Co$_4$AuSn$_5$ [P4/mmm, #123] / DFT-r2SCAN (remark: doubtful: two programs disagree under PBEsol) / n(589 nm): 3.104 / extinction coefficient at 589 nm: 3.764 / extinction coefficient at 193 nm: 2.665